First-principles data

Task: estimate the Boltzmann equation in the hybrid HSE06 result for Cs4BaSr3As4O12 in R3 (temperature: 300).
Answer: average lattice thermal conductivity at 300 K (HSE06) 0.42 W m-1 K-1, smallest principal value of the HSE06 BTE lattice thermal conductivity tensor at 300 K 0.42 W m-1 K-1, κph anisotropy ratio (max/min, 300 K, HSE06-BTE) 1.01, average fractional linewidth Γ/ω at T = 300 K from the HSE06 phonon BTE 6.36 % and HSE06 BTE fraction of phonon thermal conductivity arising from intermode tunneling at 300 K 48.74 %

Task: estimate the Boltzmann equation in the hybrid HSE06 result for CdInPS in P3m1 (temperature: 300).
Answer: average lattice thermal conductivity at 300 K (HSE06) 21.9 W m-1 K-1, smallest principal value of the HSE06 BTE lattice thermal conductivity tensor at 300 K 21.37 W m-1 K-1, κph anisotropy ratio (max/min, 300 K, HSE06-BTE) 1.03, average fractional linewidth Γ/ω at T = 300 K from the HSE06 phonon BTE 0.59 % and HSE06 BTE fraction of phonon thermal conductivity arising from intermode tunneling at 300 K 0.10 %

Q: What does Boltzmann equation in the hybrid HSE06 give for monoclinic tungsten dioxide (temperature: 300)?
A: The average lattice thermal conductivity at 300 K (HSE06) is 27.9 W m-1 K-1, the smallest principal value of the HSE06 BTE lattice thermal conductivity tensor at 300 K is 24.78 W m-1 K-1, the κph anisotropy ratio (max/min, 300 K, HSE06-BTE) is 1.20, the average fractional linewidth Γ/ω at T = 300 K from the HSE06 phonon BTE is 0.77 % and the HSE06 BTE fraction of phonon thermal conductivity arising from intermode tunneling at 300 K is 0.72 %.

Q: What does Boltzmann equation in the hybrid HSE06 give for CuRhO2 in P63/mmc (temperature: 300)?
A: The average lattice thermal conductivity at 300 K (HSE06) is 118.5 W m-1 K-1, the smallest principal value of the HSE06 BTE lattice thermal conductivity tensor at 300 K is 114.18 W m-1 K-1, the κph anisotropy ratio (max/min, 300 K, HSE06-BTE) is 1.06, the average fractional linewidth Γ/ω at T = 300 K from the HSE06 phonon BTE is 0.28 % and the HSE06 BTE fraction of phonon thermal conductivity arising from intermode tunneling at 300 K is 0.17 %.

Q: What does Boltzmann equation in the hybrid HSE06 give for Ra2TiO4 in P21/c (temperature: 300)?
A: The average lattice thermal conductivity at 300 K (HSE06) is 0.87 W m-1 K-1, the smallest principal value of the HSE06 BTE lattice thermal conductivity tensor at 300 K is 0.75 W m-1 K-1, the κph anisotropy ratio (max/min, 300 K, HSE06-BTE) is 1.42, the average fractional linewidth Γ/ω at T = 300 K from the HSE06 phonon BTE is 7.01 % and the HSE06 BTE fraction of phonon thermal conductivity arising from intermode tunneling at 300 K is 36.79 %.

Task: estimate the Boltzmann equation in the hybrid HSE06 result for UTe7O24 in R-3 (temperature: 300).
Answer: average lattice thermal conductivity at 300 K (HSE06) 28.2 W m-1 K-1, smallest principal value of the HSE06 BTE lattice thermal conductivity tensor at 300 K 24.34 W m-1 K-1, κph anisotropy ratio (max/min, 300 K, HSE06-BTE) 1.47 and average fractional linewidth Γ/ω at T = 300 K from the HSE06 phonon BTE 0.90 %

Task: estimate the Boltzmann equation in the hybrid HSE06 result for ScAl(BO3)2 in R-3 (temperature: 300).
Answer: average lattice thermal conductivity at 300 K (HSE06) 20.9 W m-1 K-1, smallest principal value of the HSE06 BTE lattice thermal conductivity tensor at 300 K 18.94 W m-1 K-1, κph anisotropy ratio (max/min, 300 K, HSE06-BTE) 1.15, average fractional linewidth Γ/ω at T = 300 K from the HSE06 phonon BTE 0.84 % and HSE06 BTE fraction of phonon thermal conductivity arising from intermode tunneling at 300 K 1.76 %

Task: estimate the Boltzmann equation in the hybrid HSE06 result for RbCuO in I4/mmm (temperature: 300).
Answer: average lattice thermal conductivity at 300 K (HSE06) 1.48 W m-1 K-1, smallest principal value of the HSE06 BTE lattice thermal conductivity tensor at 300 K 1.47 W m-1 K-1, κph anisotropy ratio (max/min, 300 K, HSE06-BTE) 1.03, average fractional linewidth Γ/ω at T = 300 K from the HSE06 phonon BTE 4.17 % and HSE06 BTE fraction of phonon thermal conductivity arising from intermode tunneling at 300 K 11.87 %

Q: What does Boltzmann equation in the hybrid HSE06 give for Ba2FeSbO6 in Fm-3m (temperature: 300) (remark: without scattering by spins)?
A: The average lattice thermal conductivity at 300 K (HSE06) is 6.1 W m-1 K-1, the smallest principal value of the HSE06 BTE lattice thermal conductivity tensor at 300 K is 6.13 W m-1 K-1 and the κph anisotropy ratio (max/min, 300 K, HSE06-BTE) is 1.00.

Q: What does Boltzmann equation in the hybrid HSE06 give for CuTaO3 in R-3c (temperature: 300)?
A: The average lattice thermal conductivity at 300 K (HSE06) is 5.48 W m-1 K-1, the smallest principal value of the HSE06 BTE lattice thermal conductivity tensor at 300 K is 5.13 W m-1 K-1, the κph anisotropy ratio (max/min, 300 K, HSE06-BTE) is 1.21, the mean relative phonon linewidth at 300 K (HSE06) is 4.3 % and the HSE06 BTE fraction of phonon thermal conductivity arising from intermode tunneling at 300 K is 11.20 %.

Q: What does Boltzmann equation in the hybrid HSE06 give for CuPtO2 in Pmna (temperature: 300) (remark: without scattering by spins)?
A: The average lattice thermal conductivity at 300 K (HSE06) is 66.4 W m-1 K-1, the smallest principal value of the HSE06 BTE lattice thermal conductivity tensor at 300 K is 56.35 W m-1 K-1 and the κph anisotropy ratio (max/min, 300 K, HSE06-BTE) is 1.27.

Task: estimate the Boltzmann equation in the hybrid HSE06 result for FePt2SbO8 in Immm (temperature: 300) (remark: without scattering by spins).
Answer: average lattice thermal conductivity at 300 K (HSE06) 45.2 W m-1 K-1, smallest principal value of the HSE06 BTE lattice thermal conductivity tensor at 300 K 31.41 W m-1 K-1 and κph anisotropy ratio (max/min, 300 K, HSE06-BTE) 2.05

Q: What does Boltzmann equation in the hybrid HSE06 give for ZnSiF6 in R-3 (temperature: 300)?
A: The average lattice thermal conductivity at 300 K (HSE06) is 3.3 W m-1 K-1, the smallest principal value of the HSE06 BTE lattice thermal conductivity tensor at 300 K is 2.89 W m-1 K-1, the κph anisotropy ratio (max/min, 300 K, HSE06-BTE) is 1.38, the average fractional linewidth Γ/ω at T = 300 K from the HSE06 phonon BTE is 2.91 % and the HSE06 BTE fraction of phonon thermal conductivity arising from intermode tunneling at 300 K is 7.98 %.

Q: What does Boltzmann equation in the hybrid HSE06 give for corundum-type Mg4Ta2O9 in P-3c1 (temperature: 300)?
A: The average lattice thermal conductivity at 300 K (HSE06) is 7.3 W m-1 K-1, the smallest principal value of the HSE06 BTE lattice thermal conductivity tensor at 300 K is 6.92 W m-1 K-1, the κph anisotropy ratio (max/min, 300 K, HSE06-BTE) is 1.16, the average fractional linewidth Γ/ω at T = 300 K from the HSE06 phonon BTE is 1.68 % and the HSE06 BTE fraction of phonon thermal conductivity arising from intermode tunneling at 300 K is 7.55 %.

Task: estimate the Boltzmann equation in the hybrid HSE06 result for Ag2BeSiO4 in I-4 (temperature: 300).
Answer: average lattice thermal conductivity at 300 K (HSE06) 3.26 W m-1 K-1, smallest principal value of the HSE06 BTE lattice thermal conductivity tensor at 300 K 2.90 W m-1 K-1, κph anisotropy ratio (max/min, 300 K, HSE06-BTE) 1.18, mean relative phonon linewidth at 300 K (HSE06) 3.5 % and HSE06 BTE fraction of phonon thermal conductivity arising from intermode tunneling at 300 K 11.00 %

Q: What does Boltzmann equation in the hybrid HSE06 give for Mg6MnO8 in Fm-3m (temperature: 300) (remark: without scattering by spins)?
A: The average lattice thermal conductivity at 300 K (HSE06) is 15.4 W m-1 K-1, the smallest principal value of the HSE06 BTE lattice thermal conductivity tensor at 300 K is 15.38 W m-1 K-1 and the κph anisotropy ratio (max/min, 300 K, HSE06-BTE) is 1.00.